| Compound | Symmetry | Case | Theory | Ionization potential [eV] |
|---|---|---|---|---|
| diamond cubic Si | Fd-3m | (111) surface, 15.7 Å film, hydrogen-capped | PBEsol | 4.71 |